Calculated properties

WC gives Ti3Mg2 (space group R-3m, No. 166) (-2.4% biaxial strain in the (0001) plane) a net magnetization of 0.37 μB per atom.
optB86b-vdW predicts that WCu6Sn (space group P4/mmm) (remark: doubtful: it includes the strain energy of another functional's geometry) has a formation energy per atom of 0.24 eV per atom.
HSE06 gives GaAl2P3 (space group P3m1, No. 156) (at 8 GPa) a theoretical E_gap of 2.10 eV.
PBEsol gives MoRuAl (space group I4mm, No. 107) a wavenumber of the lowest-lying optical phonon at the Brillouin zone centre (negative if imaginary) of 241.3 cm^-1, a basal-plane resistivity due to electron-phonon scattering at 300 K of 12.98 μΩ·cm, an e-ph resistivity at 300 K (I ∥ c) of 21.06 μΩ·cm, an electron-phonon coupling parameter of 0.336 and an electron mean free path at 300 K of 9.737 nm.